formula & symmetry & system & method & remark & result \\
\hline
ordered Mg$_{0.25}$Zn$_{0.75}$O & #8 & -0.5% uniaxial strain along [001] & DFT (PBEsol) & - & atomic volume 11.8 Å^3/atom \\
Pb$_2$TiSnO$_6$ & #25 & -0.75% biaxial strain in the (001) plane & hybrid DFT (HSE06) & - & computed band-gap energy 3.41 eV \\
SrPb3 & Pm-3m & -2% biaxial strain in the (001) plane & DFT (r2SCAN) & doubtful & electronic density of states near the Fermi level (within about 0.2 eV) 0.430 states/eV per atom; mean carrier speed at the Fermi energy 4.993 10⁵ m/s; strain energy E$_s$ 3.874 meV atom⁻¹ \\
PtNi$_3$Cu$_2$Al$_4$ & #156 & - & SCAN & - & electronic density of states near the Fermi level (within about 0.2 eV) 0.497 states/eV per atom \\
ordered Zr$_{0.5}$Ti$_{0.5}$O$_2$ & #65 & +1.6% biaxial strain in the (100) plane & DFT (PBEsol) & - & wavenumber of the lowest-lying optical phonon at the Brillouin zone centre (negative if imaginary) -245.8 cm⁻¹ \\
CuPt-ordered Ga$_{0.5}$Al$_{0.5}$As & #160 & - & PET-MAD-S 1.6+D3(BJ) (machine-learned potential) & - & wavenumber of the lowest-lying optical phonon at the Brillouin zone centre (negative if imaginary) 67.21 cm⁻¹ \\
W$_5$Ta & #65 & - & DFT (PBEsol) & - & ΔE$_f$ -0.04 eV atom⁻¹ \\
ScGaAl$_2$N$_4$ & #6 & - & DFT (PBE) & - & computed band-gap energy 3.08 eV \\